First-principles data

Within PBEsol, Ce3Pt2Sn3 (Cmcm) is found to have a PBEsol band gap excluding f states (at the Hubbard-I valence) of 0.0 eV.
Within PBEsol, YbOBr (P4/nmm) is found to have a PBEsol band gap excluding f states (at the Hubbard-I valence) of 4.1 eV.
Within PBEsol, Ce2PtSi3 (P6/mmm) is found to have a PBEsol band gap excluding f states (at the Hubbard-I valence) of 0.0 eV.
CeNb2O6 (Cmmm) was studied in PBEsol, where its PBEsol band gap excluding f states (at the Hubbard-I valence) equals 0.0 eV.
SmPtSb (P63mc) was studied in PBEsol, where its PBEsol band gap excluding f states (at the Hubbard-I valence) equals 0.0 eV.
Within PBEsol, L21 SmAu2In is found to have a PBEsol band gap excluding f states (at the Hubbard-I valence) of 0.0 eV.
rock salt SmBi was studied in PBEsol, where its PBEsol band gap excluding f states (at the Hubbard-I valence) equals 0.0 eV.
EuCN2 (Pnnm) was studied in PBEsol, where its PBEsol band gap excluding f states (at the Hubbard-I valence) equals 3.7 eV.
RbCeGa8 (Cmmm) was studied in PBEsol, where its PBEsol band gap excluding f states (at the Hubbard-I valence) equals 0.0 eV.
LiNdS2 (Pm) was studied in PBEsol, where its PBEsol band gap excluding f states (at the Hubbard-I valence) equals 0.0 eV.
cubic perovskite CsYbF3 (Pm-3m) was studied in PBEsol, where its PBEsol band gap excluding f states (at the Hubbard-I valence) equals 6.6 eV.
EuGeTaO6 (P312) was studied in PBEsol, where its PBEsol band gap excluding f states (at the Hubbard-I valence) equals 3.4 eV.
Within PBEsol, U3P3S (C2) is found to have a PBEsol band gap excluding f states (at the Hubbard-I valence) of 0.0 eV.
Within PBEsol, Ce2Au2ZnGe (Pmc21) is found to have a PBEsol band gap excluding f states (at the Hubbard-I valence) of 0.0 eV.